{"compound": "missing oxygen atom in amorphous In-Ga oxide with an In-to-Ga atomic ratio of 3:1", "system": "Fermi level at the conduction band edge, relative to ½O2", "method": "HSE06 (relaxed in HSE06)", "remark": "a learned potential made the glass; not checked against measurements", "standard deviation among samples of the formation energy at the energetically most favorable site, charge +2 [eV]": 0.25, "standard deviation among samples of the formation energy at the energetically most favorable site, charge 0 [eV]": 0.12}